Calculated properties

| crystal | case | functional | remark | cation-plane spacing d(3–4), numbered inwards from the face at the positive end of the polarisation [Å] | cation-plane spacing d(5–6), numbered inwards from the face at the positive end of the polarisation [Å] |
|---|---|---|---|---|---|
| free-standing (101) slab of polar orthorhombic (Pca21) ZrO2 with 8 cation layers | polar c axis, 2 N substituting 3 O, 1 times on each face per 37 Å² cell, positive and negative faces as set by the polarization at the cut | r²SCAN+rVV10 | not checked against measurements; the film left that phase as it relaxed, and what it became depends on the search | 1.927 | 1.927 |